r²SCAN+U gives SrMgVF₆ (space group P3̄1c, #163) an effective mass of electrons of 0.56 mₑ.